According to DFT (r2SCAN), Cr<sub>3</sub>BC (Pnma) (without spin polarization) has a volume of 9.1 Å^3/atom.